amorphous InGaZnO4 of low density (5.24 g/cm³), Ga atom (neighbours O at 1.83, 1.86, 1.87 and 1.93 Å; nearest metal Zn at 2.96 Å; 3.72 Å from the defect) at an O vacancy (charge +2; the missing O was bonded to 1 In and 2 Ga; nearest metals Ga at 1.9 Å, Ga at 2.0 Å, In at 2.6 Å, In at 3.0 Å and Zn at 3.5 Å) | r²SCAN (remark: not checked against measurements; a learned potential made the glass; without the cell's charged background, about 0.2 eV higher per unit of positive charge; with the core hole its sign may differ) | initial-state Ga 1s binding-energy shift (relative to its element's mean in the defect-free film) 0.66 eV | initial-state Ga 1s binding-energy shift (relative to the same atom without the defect) 0.78 eV